Simulation summary

AlTlI4 (space group P2_1/c), neutral Cu_i defect, 24-atom cell, from the pure elements
functional: HSE06
formation energy E_f: 1.95 eV